r2SCAN run on ordered SrNiGe0.5Si0.5 (P4mm, #99) finished: reflectance at 589 nm = 49.53 %, refractive index at 589 nm = 1.540, extinction coefficient at 589 nm = 2.399, refractive index at 193 nm = 1.426, extinction coefficient at 193 nm = 1.377
AM05 run on W2C (P-31m), +2% biaxial strain in the (11-20) plane finished: reflectance at 589 nm = 53.60 %, refractive index at 589 nm = 3.486, extinction coefficient at 589 nm = 3.151, refractive index at 193 nm = 2.260, extinction coefficient at 193 nm = 2.293
PBEsol run on FeSbO4 (ferric antimonate) (I41md, #109) finished: reflectance at 589 nm = 18.66 %, refractive index at 589 nm = 2.248, extinction coefficient at 589 nm = 0.711, refractive index at 193 nm = 1.688, extinction coefficient at 193 nm = 1.166
PBEsol run on Au6Al (R-3), at 20 GPa finished: reflectance at 589 nm = 79.85 %, refractive index at 589 nm = 0.839, extinction coefficient at 589 nm = 3.643, extinction coefficient at 193 nm = 1.532
PBEsol run on W2Si (P-31m, #162), (0001) biaxial strain, ε = +1% finished: reflectance at 589 nm = 50.72 %, refractive index at 589 nm = 4.601, extinction coefficient at 589 nm = 2.443, refractive index at 193 nm = 1.446, extinction coefficient at 193 nm = 2.604
PBEsol run on YAg2AsO4 (P2/m, #10), in the unit cell of Na2YAsO4 finished: reflectance at 589 nm = 27.31 %, refractive index at 589 nm = 2.583, extinction coefficient at 589 nm = 1.173, refractive index at 193 nm = 2.018, extinction coefficient at 193 nm = 1.403
PBEsol run on purple gold (AuAl2) finished: reflectance at 589 nm = 23.29 %, refractive index at 589 nm = 1.896, extinction coefficient at 589 nm = 1.225, refractive index at 193 nm = 0.727, extinction coefficient at 193 nm = 1.998
rev-vdW-DF2 run on SnGeS3 (P-31m, #162), in the unit cell of SnGeSe3 finished: reflectance at 589 nm = 28.04 %, refractive index at 589 nm = 2.917, extinction coefficient at 589 nm = 0.934, refractive index at 193 nm = 1.523, extinction coefficient at 193 nm = 1.965
r2SCAN run on Cu3Pt (Pmm2, #25), -1% uniaxial strain parallel to [010] finished: reflectance at 589 nm = 62.16 %, refractive index at 589 nm = 2.487, extinction coefficient at 589 nm = 3.759, refractive index at 193 nm = 1.309, extinction coefficient at 193 nm = 1.677
r2SCAN run on In5C3P (P63mc, #186) finished: reflectance at 589 nm = 38.98 %, refractive index at 589 nm = 3.917, extinction coefficient at 589 nm = 1.225, refractive index at 193 nm = 1.556, extinction coefficient at 193 nm = 2.280
PBEsol run on RuZr3 (Pm-3n, #223) finished: reflectance at 589 nm = 67.53 %, refractive index at 193 nm = 1.314, extinction coefficient at 193 nm = 2.514
vdW-DF2 run on Cu4HgS5 (I-4, #82) finished: reflectance at 589 nm = 52.50 %, refractive index at 589 nm = 0.406, extinction coefficient at 589 nm = 1.202, refractive index at 193 nm = 2.045, extinction coefficient at 193 nm = 1.779